With PBE0-D3(BJ)//ωB97X-D3(BJ), we obtain for the Co(CO)$_{3}$⁺ + H + 2e⁻ channel in electron ionization of gaseous CoH(CO)$_{3}$ (remark: not checked against measurements) a thermochemical threshold energy at 0 K of 9.36 eV. With ωB97M-V//ωB97X-D3(BJ), we obtain for the gas-phase dissociative electron attachment e⁻ + BBrI2 → BBrI⁻ + I (remark: not checked against measurements) a thermochemical threshold energy at 0 K of 1.52 eV. Calculations on the ClO⁺ + Cl + 2e⁻ channel in electron ionization of gaseous Cl$_{2}$O with B2GP-PLYP-D3(BJ)//ωB97X-D3(BJ) (remark: not checked against measurements) yield a thermochemical threshold energy at 0 K of 12.09 eV. With ωB97M-V//ωB97X-D3(BJ), we obtain for dissociative electron capture by SnCl yielding Sn⁻ + Cl in the gas phase (remark: not checked against measurements) a thermochemical threshold energy at 0 K of 2.77 eV. Calculations on Cl⁻ production by DEA to gas-phase SiFCl$_{3}$ with SiFCl$_{2}$ as the neutral fragment with ωB97M-V//ωB97X-D3(BJ) (remark: not checked against measurements) yield a thermochemical threshold energy at 0 K of 1.29 eV. With B2GP-PLYP-D3(BJ)//ωB97X-D3(BJ), we obtain for the gas-phase dissociative ionization e⁻ + IrCp(CO)(OH2) → IrCp(OH2)⁺ + CO + 2 e⁻ (remark: not checked against measurements) a thermochemical threshold energy at 0 K of 8.75 eV. With ωB97M-V//ωB97X-D3(BJ), we obtain for the gas-phase dissociative ionization e⁻ + tBuBr → CH3CBr(CH2)CH3 + H⁺ + 2 e⁻ (parent molecule: tert-butyl bromide) a thermochemical threshold energy at 0 K of 17.68 eV. With r2SCAN-D4//ωB97X-D3(BJ), we obtain for electron-impact ion-pair formation from gas-phase WO$_{2}$Br$_{2}$ giving WO$_{2}$Br⁺ and Br⁻ (remark: not checked against measurements) a thermochemical threshold energy at 0 K of 10.05 eV. Calculations on the gas-phase dissociative electron attachment e⁻ + CFBr3 → CBr3⁻ + F with PBE0-D3(BJ)//ωB97X-D3(BJ) (remark: not checked against measurements) yield a thermochemical threshold energy at 0 K of 2.11 eV. With ωB97M-V//ωB97X-D3(BJ), we obtain for the gas-phase dissociative ionization e⁻ + ZnEt(nPr) → Zn(nPr) + C2H5⁺ + 2 e⁻ (remark: not checked against measurements) a thermochemical threshold energy at 0 K of 10.81 eV. With B2GP-PLYP-D3(BJ)//ωB97X-D3(BJ), we obtain for the GeBrI⁺ + I + 2e⁻ channel in electron ionization of gaseous GeBrI$_{2}$ (remark: not checked against measurements) a thermochemical threshold energy at 0 K of 10.22 eV. With ωB97M-V//ωB97X-D3(BJ), we obtain for the gas-phase dissociative electron attachment e⁻ + InMe2(Me-amd) → InMe(Me-amd)⁻ + CH3 (Me-amd: N,N'-dimethylacetamidinato) (remark: not checked against measurements) a thermochemical threshold energy at 0 K of 1.61 eV.